{"formula": "NaTcO(AsO₄)", "sg": "C2/c", "xc": "r²SCAN", "energy of formation [eV per atom]": -1.67}
{"formula": "Th3Sb4", "sg": "I-43d", "xc": "r²SCAN", "energy of formation [eV per atom]": -1.11}
{"formula": "Heusler GdCu₂In", "xc": "r²SCAN", "energy of formation [eV per atom]": -0.32}
{"formula": "Ti₂NiSi₆", "sg": "Cmmm", "xc": "r²SCAN", "energy of formation [eV per atom]": -0.47}
{"formula": "corderoite (Hg₃S₂Cl₂)", "xc": "GGA-PBE", "energy of formation [eV per atom]": -0.43}
{"formula": "LiMn₃O₆", "sg": "P2/m", "xc": "r²SCAN+U", "energy of formation [eV per atom]": -1.96}
{"formula": "LiNiVF₇", "sg": "C2", "xc": "PBE+U", "energy of formation [eV per atom]": -2.89}
{"formula": "Rb₂PdI₂Br₄", "sg": "I4/mmm", "xc": "GGA-PBE", "energy of formation [eV per atom]": -0.92}